Task: estimate the HSE result for a Si vacancy near the interface of HfSiO4 on Si(001) (8.6 Å into the Si from interface 1, the upper (001) face of Si against HfSiO4, at a site bonded to 4 Si) (remark: one site in one model; the defect moves or rebonds away from this site; not converged with the cell's size; this method missed its lab check; includes rebonding).
Answer: vertical level above valence band of Si (charge -1 to -2) 1.34 eV, relaxation energy after the vertical transition (charge -1 to -2) 0.32 eV, vertical level above valence band of Si (charge -2 to -1) 0.78 eV, relaxation energy after the vertical transition (charge -2 to -1) 0.24 eV and mass-weighted displacement ΔQ between the charge states (-1/-2) 3.5 amu^½ Å

Task: estimate the HSE result for V_Si near the SiO2/Si(001) interface, model 3 (7.6 Å into the Si from interface 1, at a site bonded to 4 Si) (remark: one site in one model; this method missed its lab check).
Answer: vertical level above valence band of Si (charge +1 to 0) 0.33 eV, relaxation energy after the vertical transition (charge +1 to 0) 0.19 eV and mass-weighted displacement ΔQ between the charge states (+1/0) 8.2 amu^½ Å

Task: estimate the HSE result for an interstitial H atom near the interface of a Si2N2O layer on Si(001) (1.0 Å into the Si from interface 1, bonded to 1 Si at charge +1, bonded to 1 Si at charge -1) (remark: one site in one model; one charge is only metastable; includes a wider rearrangement of the stack; this method missed its lab check; includes rebonding).
Answer: vertical level above valence band of Si (charge 0 to +1) 0.40 eV, relaxation energy after the vertical transition (charge 0 to +1) 2.83 eV and mass-weighted displacement ΔQ between the charge states (+1/0) 13.0 amu^½ Å